{"compound": "amorphous Ga2O3", "system": "Ga atom (with a share of the trapped electrons; neighbours O at 1.91, 2.03, 2.05 and 2.19 Å; nearest metal Ga at 2.51 Å; 1.6 Å from the defect) at an O vacancy (charge 0; the missing O was bonded to 3 Ga; nearest metals Ga at 1.6 Å, Ga at 1.6 Å, Ga at 2.7 Å, Ga at 3.1 Å and Ga at 3.6 Å)", "method": "HSE06 ΔSCF on r²SCAN geometries", "remark": "not checked against measurements; a learned potential made the glass", "ΔEB(Ga 2p) with respect to the pristine-film Ga average [eV]": -0.40}